DFT results

Q: What does HSE06 give for a Ba2SrCl6(110) slab in Immm (film 8.2 angstroms in thickness)?
A: The calculated lowest direct bandgap is 6.541 eV.